{"formula": "tetragonal ScNi2Si2", "sg": "I4/mmm", "case": "Co-on-Ni substitution, x_Co = 10%", "xc": "DFT-PBE", "D(E) averaged from about 0.4 eV below to about 0.4 eV above EF [states/eV per atom]": 0.660, "electron spin polarization in an energy window around EF [%]": -1.92, "net spin magnetic moment per cell [μB]": 0.835, "largest atomic spin magnetic moment [μB]": 0.351}
{"formula": "hexagonal ThAl3", "sg": "P63/mmc", "case": "neutral missing Al atom, supercell size: 24 atoms", "xc": "DFT-PBEsol", "D(E) averaged from about 0.4 eV below to about 0.4 eV above EF [states/eV per atom]": 0.488}
{"formula": "LaRu2Si2", "sg": "I4/mmm", "case": "neutral Ru vacancy, 25-atom cell", "xc": "rev-vdW-DF2", "D(E) averaged from about 0.4 eV below to about 0.4 eV above EF [states/eV per atom]": 0.547}
{"formula": "trigonal ordered Sn0.5Ge0.25Si0.25", "sg": "P3m1", "case": "Bi-on-Sn substitution (next to 4 Ge), site fraction 1/16", "xc": "DFT-PBE", "D(E) averaged from about 0.4 eV below to about 0.4 eV above EF [states/eV per atom]": 0.195}
{"formula": "hexagonal Ba5Al5Pb", "sg": "P-6m2", "case": "neutral Pb self-interstitial, supercell size: 33 atoms", "xc": "MS2", "D(E) averaged from about 0.4 eV below to about 0.4 eV above EF [states/eV per atom]": 0.417}
{"formula": "monoclinic IrPtSi2", "sg": "P21/m", "case": "neutral Pt antisite on the Ir site, supercell size: 32 atoms", "xc": "DFT-PBEsol", "D(E) averaged from about 0.4 eV below to about 0.4 eV above EF [states/eV per atom]": 0.169}
{"formula": "tetragonal IrCoNiAl3", "sg": "P4mm", "case": "neutral missing Ni atom, supercell size: 24 atoms", "xc": "DFT-PBEsol", "D(E) averaged from about 0.4 eV below to about 0.4 eV above EF [states/eV per atom]": 0.392, "electron spin polarization in an energy window around EF [%]": 7.54, "net spin magnetic moment per cell [μB]": 1.378, "largest atomic spin magnetic moment [μB]": 0.395}
{"formula": "monoclinic Hf2CN", "sg": "Pm", "xc": "MS2", "D(E) averaged from about 0.4 eV below to about 0.4 eV above EF [states/eV per atom]": 0.215}